Simulation summary

[HSE06 on r2SCAN+rVV10 geometries] layered hexagonal (held flat) GaN with Zn on 8.33% of the cation sites and Ti on 8.33% of the cation sites, clamped to the wurtzite phase's (0001) plane at +2% biaxial strain, one quasi-random Ga40Zn4Ti4N48 cell (remark: not checked against measurements): energy of the highest occupied state measured from the wurtzite film's, with the anions as the common reference = 0.36 eV, CBM relative to the wurtzite film's CBM (anion-aligned) = 0.31 eV